When an O vacancy near the interface of amorphous ZrO2 on amorphous SiO2 (0.6 Å into the amorphous ZrO2 from interface 2, at a site bonded to 1 Si + 2 Zr) is calculated with r2SCAN (remark: one site in one model; the glass itself may hold the carrier; the defect moves or rebonds away from this site; includes a wider rearrangement of the stack; a lower structure may be missing; the same calculation in HSE06 missed its lab check), the transition level above valence band of amorphous ZrO2 (+2/0) is 3.67 eV.
We ran DD-PBE0 on HSE06 geometries on substitutional germanium on the silicon site paired with substitutional fluorine on the carbon site in 4H-silicon carbide [#186] (4H polytype, charge 0, spin 1/2, on the hexagonal site of Si and the quasi-cubic site of C, about C1 symmetry, nucleus: Si with 4 C at 1.89 to 1.90 Å, 2.66 Å from the atom with the most spin) (remark: the isotropic part lacks core polarization) and found that its isotropic ²⁹Si hyperfine coupling a is -18.0 MHz and its axial ²⁹Si hyperfine coupling b (A∥ = a + 2b) is -1.99 MHz.
When an O vacancy with added H near the interface of amorphous Al2O3 on β-Ga2O3(-201) (0.7 Å into the amorphous Al2O3 from interface 2) is calculated with HSE06 (remark: one site in one model; the passivant doesn't stay bonded at the defect; its depth differs with its charge), the net spin moment (charge state +3) is 0.00 μB, the length of the H atom's shortest bond, to O (charge state +3) is 0.972 Å and the intrinsic atomic orbital (IAO) charge of the H atom (charge state +3) is 0.41 e.
We ran r²SCAN+rVV10 on the ligand transfer O* + SiF4 → O-SiF3* + F*, which hands F to a top Hf atom (originally bonded to 6 O) on bare (-111) surface of monoclinic HfO₂ (surface area of 1.31 nm² per cell) and found that its length of the new F-Hf bond in the product is 1.93 Å and its length of the new Si-O bond in the product is 1.59 Å.
We ran RPBE on r²SCAN geometries on the recoil ejection of O from the surface of bare wz-ZnO(10-10) (velocity given to the outermost O atom at 25° from the outward normal, random unshadowed azimuth, O-Zn bonds to the surface: 3, 1.34 nm² cell, T = 0 K) (remark: not checked against measurements) and found that its frozen-atom removal energy (to take neutral O far away with every atom frozen) is 5.47 eV.
We ran r2SCAN on a Zn atom (bonded to 4 O; 2.90 Å from the defect) at interstitial H (charge +1; as a hydroxyl; nearest metals Zn at 2.4 Å, Zn at 2.4 Å, Zn at 2.5 Å, Zn at 2.6 Å and Zn at 2.8 Å) in a-GaZnO (Ga:Zn = 1:5) (remark: not checked against measurements; a learned potential made the glass; includes a lasting rearrangement of the glass; without the cell's charged background, about 0.2 eV higher per unit of positive charge; with the core hole its sign may differ) and found that its initial-state Zn 1s binding-energy shift (relative to its element's mean in the defect-free film) is -0.12 eV and its initial-state Zn 1s binding-energy shift (relative to the same atom without the defect) is -0.02 eV.
When O-deficient, La-doped monoclinic HfO₂ (P21/c), 6.25% of cation sites holding La and 1.56% of O sites empty for charge neutrality (on a (111) polar-phase template at +3% epitaxial strain, in its own energetically favored orientation, one Hf₃₀La₂O₆₃ quasirandom configuration) is calculated with r²SCAN+rVV10 (remark: not checked against measurements), the shortest edge of the pseudocubic cell is 4.999 Å, the middle edge of the pseudocubic cell is 5.163 Å and the longest edge of the pseudocubic cell is 5.341 Å.
We ran PBE0-D3(BJ)//ωB97X-D3(BJ) on the gas-phase protolysis SnCl3F + HF → SnCl2F2 + HCl and found that its reaction enthalpy at 298 K is 36.8 kJ/mol.
When substitutional carbon on the nitrogen site paired with substitutional beryllium on the aluminum site in wurtzite aluminum nitride (charge -1, spin 1/2, about C3v symmetry, nucleus: Al with 3 N at 1.89 to 1.93 Å and 1 C at 1.90 Å, 1.9 Å from the atom with the most spin, mean of 3 alike) is calculated with HSE06 (remark: the isotropic part lacks core polarization), the isotropic ²⁷Al hyperfine coupling a is -25.2 MHz and the axial ²⁷Al hyperfine coupling b (A∥ = a + 2b) is 2.34 MHz.
We ran harmonic transition-state theory on r²SCAN+rVV10//rev-vdW-DF2 on BHOC(CH₃)(CHC(CH₃)(O))* → BOC(CH₃)(CHC(CH₃)(O))* + H* on Mo(111) (remark: the same calculation in rev-vdW-DF2 missed its lab check on barriers) and found that its log10 of the forward rate constant in s⁻¹ (200 °C) is 11.6, its log10 of the forward rate constant in s⁻¹ (300 °C) is 11.9, its log10 of the forward rate constant in s⁻¹ (400 °C) is 12.1 and its log10 of the backward rate constant in s⁻¹ (300 °C, per site at unit coverages) is 10.5.
We ran r2SCAN on an O atom (bonded to 3 In; 3.35 Å from the defect) at an O vacancy holding two H (charge +2; as one H on metal and a hydroxyl; the missing O was bonded to 3 In and 1 Zn; nearest metals In at 2.1 Å, In at 2.2 Å, Zn at 2.7 Å, In at 2.7 Å and Zn at 2.9 Å) in amorphous InGaZnO_x (In/Ga/Zn molar ratio 3/1/1) (remark: not checked against measurements; a learned potential made the glass; without the cell's charged background, about 0.2 eV higher per unit of positive charge; with the core hole its sign may differ) and found that its initial-state O 1s binding-energy shift (relative to its element's mean in the defect-free film) is -0.05 eV and its initial-state O 1s binding-energy shift (relative to the same atom without the defect) is 0.14 eV.
We ran r²SCAN+rVV10 on the (0001) surface of wurtzite (P63mc) GaN (with water at a chemical potential of -1.0 eV from a free molecule's energy at 0 K, lowest termination found, mean of both sides, with OH⁻ added on the polarization's positive face and H⁺ added on its negative one) (remark: not checked against measurements) and found that its water coverage is 4.3 H2O per nm².
We ran rev-vdW-DF2 on the band of the Si-O stretch of OH bonded to Hf and Si (one mode per cell) at the reacting site after the step O-H* + Hf(NEtMe)4 → O-Hf(NEtMe)3* + HNEtMe on α-cristobalite SiO₂(101) surface with 4.9 single silanol groups per nm² (in-plane cell area of 1.6 nm²) (remark: such values missed their lab check in r2SCAN+rVV10; the product may have lower forms) and found that its harmonic wavenumber is 841 cm-1.
When Ge–O bond scission in GeH(SiH₃)₂-OH, a molecular model of SiGe, via acidic hydrolysis with H₃O⁺ in water (3 extra explicit H2O, [etchant] = 1 M, associative pathway) is calculated with r²SCAN-D4/SMD//B3LYP-D4 (remark: this method missed its lab check; in ωB97M-V/SMD it lies below a neighboring minimum, so is no barrier from that side), the Gibbs energy of the first transition state relative to the separated reactants (Ge-O forms and H transfer, 25 °C) is 22.6 kJ/mol.
When Al(CH3)2Cl adsorbed on Al/Ir-terminated IrAl(110) precovered with 2.9 PF3 per nm² (1.02 nm² cell) is calculated with rev-vdW-DF2 (remark: a bond is so stretched that an adsorbate may be little more than its pieces; it may split as it lands), the net Bader charge on the adsorbate is 0.42 e, the work function change on adsorption is -0.10 eV and the highest harmonic wavenumber of the adsorbate is 3058 cm-1.
When a Ga atom (bonded to 4 O; to 5 O without the defect; 2.27 Å from the defect) at an O vacancy (charge +2; the missing O was bonded to 1 Ga and 3 Zn; nearest metals Zn at 2.2 Å, Ga at 2.3 Å, Zn at 2.5 Å, Zn at 2.6 Å and Ga at 3.1 Å) in amorphous InGaZnO_x (In/Ga/Zn molar ratio 1/3/6) is calculated with HSE06 on r²SCAN geometries (remark: such values missed their lab check; a learned potential made the glass; includes a lasting rearrangement of the glass), the quadrupole coupling C_Q of ⁷¹Ga is 17.8 MHz.
We ran HSE06 on r²SCAN geometries on S substituting for Zn at the core of the S-core 30° Shockley partial of zinc sulfide [#216] (Burgers vector 1/6⟨112⟩, line along ⟨110⟩, glide plane (111), core structure: glide set, unreconstructed, one defect per 15.2 Å of line) (remark: not checked against measurements) and found that its transition level above the bulk valence band (0/-1, in the bulk) is 1.96 eV and its transition level above the bulk valence band (-1/-2, in the bulk) is 2.26 eV.
When AB-type thermal ALD of MoSi₂ on silicon-terminated hexagonal MoSi₂(10-11) (A = MoOCl₄, B = SiH₃CH₃) (doses: 10 Pa for 2 s then 100 Pa for 10 s, with 5 s purges) is calculated with a mean-field microkinetic model on optB88-vdW//rev-vdW-DF2 (worse than guessing on published processes) (remark: this model missed its lab check; some by-products' volatility is assumed; saturation is unsure, as dense layers rebuild the surface; no growth of MoSi2, with solid C favoured; that may be false, as this functional puts deposition too far uphill; the amount may depend on the film's assumed reach), the net Mo growth per cycle (200 °C) is -0.046 atoms/nm², the net Si growth per cycle (200 °C) is -0.092 atoms/nm², the net Mo growth per cycle (300 °C) is 0.00 atoms/nm², the net Si growth per cycle (300 °C) is -0.0097 atoms/nm², the net Mo growth per cycle (400 °C) is -0.028 atoms/nm² and the net Si growth per cycle (400 °C) is -0.058 atoms/nm².
We ran LAK on r²SCAN geometries on an In atom (bonded to 5 O; 2.58 Å from the defect) at interstitial H (charge +1; as a hydroxyl; nearest metals In at 2.6 Å, In at 2.6 Å, Zn at 2.7 Å, In at 2.8 Å and In at 3.3 Å) in amorphous InGaZnO_x (In/Ga/Zn molar ratio 10/1/1) (remark: such values missed their lab check, which had only other elements; a learned potential made the glass) and found that its quadrupole coupling C_Q of ¹¹⁵In is 244 MHz.
We ran r²SCAN ΔSCF on HSE06 geometries on a Si atom (bonded to 1 H at 1.65 Å, 2 Si at 2.33 Å and 2 Ge at 2.37 to 2.57 Å; bonded to the added H; 1.0 Å into the Si from the interface) at interstitial H (charge -1; 1.9 Å into the Si from the interface) in a stack of pseudomorphic Ge on Si(001) (remark: atoms' shifts narrowly missed their lab check; one small model of the interface; the frozen core made Si's shifts 12% too large in test molecules) and found that its core-level Si 2p binding-energy shift (relative to the mean line inside the Si without the defect) is -0.39 eV.
We ran binary-encounter-Bethe (BEB) theory on G0W0 levels//ωB97X-D3(BJ) on gaseous SiEt(NMe2)2 (name: bis(dimethylamido)(ethyl)silicon) (remark: not checked against measurements) and found that its total electron-impact ionization cross section at 8 eV is 0.243 Å², its total electron-impact ionization cross section at 10 eV is 1.00 Å², its total electron-impact ionization cross section at 12 eV is 2.05 Å², its total electron-impact ionization cross section at 15 eV is 4.66 Å², its total electron-impact ionization cross section at 20 eV is 10.7 Å² and its total electron-impact ionization cross section at 30 eV is 19.4 Å².
We ran HSE06 on r²SCAN geometries on a Ga atom (bonded to 5 O; 3.80 Å from the defect) at an O vacancy (charge +2; the missing O was bonded to 1 In and 2 Ga; nearest metals Ga at 1.8 Å, Ga at 2.3 Å, In at 2.5 Å, In at 3.1 Å and In at 3.4 Å) in a-InGaO (In:Ga = 1:1) (remark: such values missed their lab check; a learned potential made the glass) and found that its quadrupole coupling C_Q of ⁷¹Ga is 13.4 MHz.
We ran r²SCAN on HSE06 geometries on substitutional titanium on the magnesium site paired with substitutional sodium on the magnesium site in magnesium oxide [#225] (charge -1, spin 1, about C2v symmetry, nucleus: O with 5 Mg at 2.07 to 2.13 Å and 1 Ti at 2.17 Å, 2.17 Å from the atom with the most spin, mean of 2 alike) (remark: the sign means little, as η is near 1) and found that its quadrupole coupling eQVzz/h of ¹⁷O is -0.40 MHz.
We ran r2SCAN on a Ga atom (with a share of the trapped electrons; neighbours O at 1.91, 1.93 and 1.94 Å; nearest metal Ga at 2.52 Å; 1.52 Å from the defect) at an O vacancy (charge 0; the missing O was bonded to 2 Ga and 1 Zn; nearest metals Ga at 1.5 Å, Ga at 1.6 Å, Zn at 2.7 Å, Ga at 3.0 Å and Ga at 3.5 Å) in amorphous InGaZnO_x (In/Ga/Zn molar ratio 1/4/1) (remark: a learned potential made the glass) and found that its gain of s electrons in the atom's sphere (relative to the same atom without the defect) is 0.12.
When a Ga atom (bonded to 3 N at 1.88 to 1.89 Å; 2.4 Å from the defect's centre; 1.2 Å into the GaN from the interface at the Ga face (0001) of GaN) at an O vacancy (charge +2; 1.1 Å into the amorphous Al2O3 from the interface at the Ga face (0001) of GaN) in a stack of Al₂O₃ on (0001) GaN is calculated with r²SCAN ΔSCF on HSE06 geometries (remark: atoms' shifts narrowly missed their lab check; one small model of the interface; the glass has partly ordered; includes a wider rearrangement of the stack), the core-level Ga 2p binding-energy shift (relative to the same atom without the defect) is 1.05 eV.
When initially bare rutile SnO2(110), after adsorbing 14.0 H per nm² (1.29 nm² cell) is calculated with r²SCAN+rVV10 (remark: a rebuilt layer, which a real surface needn't reach; electrons probably enter the slab's conduction band, so it's sensitive to the cell and method; sensitive to the slab's thickness), the shift of the vacuum level from the unmodified surface (against the potential deep in the slab) is -2.02 eV.
When gaseous GeMe3(NiPr2) (name: (diisopropylamino)trimethylgermane) is calculated with G0W0@ωB97X-D3(BJ)//ωB97X-D3(BJ), the binding energy of occupied level 7 (counted from the highest, with levels of like energy grouped) is 13.4 eV, the binding energy of occupied level 8 (counted from the highest, with levels of like energy grouped) is 13.7 eV, the binding energy of occupied level 9 (counted from the highest, with levels of like energy grouped) is 14.1 eV, the binding energy of occupied level 10 (counted from the highest, with levels of like energy grouped) is 14.3 eV, the binding energy of occupied level 11 (counted from the highest, with levels of like energy grouped) is 14.7 eV and the binding energy of occupied level 12 (counted from the highest, with levels of like energy grouped) is 15.2 eV.
We ran r2SCAN on S substituting for Mo at the tetragonal MoSi₂(110)/N-terminated WC-type TaN(0001) coincidence interface (interfacial solute density of one atom per 0.71 nm², 4:9 surface cells in coincidence at 0.1°, TaN side strained by 2.8% and 2.5%) (remark: this method missed its lab check; an idealized interface, with no sites tried inside the TaN; the fracture surfaces are metastable; the host has moments that may be an artifact) and found that its Rice-Wang change in the work of separation per solute atom (negative if embrittling) (solute on the TaN fracture surface) is -3.25 eV and its change in the work of separation per area (solute on the TaN fracture surface) is -0.74 J/m².
We ran DD-r²SCAN on tin at a substitutional site paired with gold at a substitutional site in diamond cubic silicon (spin state with total moment 2 μB for defect charge +1 and 1 μB for defect charge 0) (remark: the spin is unsure; such values missed their lab check) and found that its vertical emission energy if radiative (electron capture at charge +1) is 0.69 eV, its vertical photoionization energy (electron release from charge 0) is 0.96 eV, its vertical emission energy if radiative (hole capture at charge 0) is 0.19 eV and its vertical photoionization energy (hole release from charge +1) is 0.46 eV.
When Hf migration along the Ti-terminated Ir(111)/TiN(111) coincidence interface (16:13 surface unit cells, twist angle 13.9°, in-plane strain in TiN of 0.8% and 0.8%) is calculated with RPBE (remark: the same calculation in r2SCAN missed its lab check; an idealized interface; metastable, as the host can rebuild around the defect), the migration barrier of the pair of substitutional Hf and a vacancy on Ir sites (along [-101]) is 2.50 eV and the migration barrier of the pair of substitutional Hf and a vacancy on Ir sites (along [1-21]) is 2.50 eV.
When Re migration by the vacancy mechanism in IrO2 [P42/mnm] (on Ir's site, paired with a vacancy of Ir) is calculated with PBEsol on r²SCAN geometries (remark: not checked against measurements; a lower path may be missing; activation energies built on it missed their lab check), the migration barrier (in all three dimensions) is 5.52 eV and the top of the highest hop in which the guest moves (above the lowest guest-vacancy pair) is 5.27 eV.
When the reaction H2O2* → 2 OH* on Ir(111) precovered with 1.9 hfac per nm² (1.61 nm² cell, hfac: hexafluoroacetylacetonate) is calculated with harmonic transition-state theory on optB88-vdW//rev-vdW-DF2 (remark: the same calculation in rev-vdW-DF2 missed its lab check on clean surfaces' barriers; the layer rearranges into a higher form than its reference, and a lower one may exist; the saddle has no imaginary mode on a rigid slab; the saddle is mainly another motion than the bond's breaking), the log10 of the backward rate constant in s⁻¹ (300 °C, per site at unit coverages) is -7.9.